DFT results

| Crystal | System | Functional | Remark | Result |
|---|---|---|---|---|
| reaction Ni(CH3NC(CH3)NCH2)(Me-amd)* → Ni(Me-amd)* + CH3NC(CH3)NCH2* on Al/Ni-terminated NiAl(110) | Me-amd: N,N'-dimethylacetamidinate | r2SCAN+rVV10//rev-vdW-DF2 | this method puts whole depositions too far uphill | surface reaction energy ΔE, each adsorbate in its own cell 0.03 eV |
| SiO adsorbed on Al-terminated γ-TiAl(110) | - | r2SCAN+rVV10//rev-vdW-DF2 | the same calculation in rev-vdW-DF2 missed its lab check; some starts fell apart, so it may be short-lived; the slab's lower magnetic state isn't used | adsorption energy E_ads (negative = bound) -3.29 eV; formation energy E_f with respect to gaseous H2O, SiH4 and H2 -1.54 eV |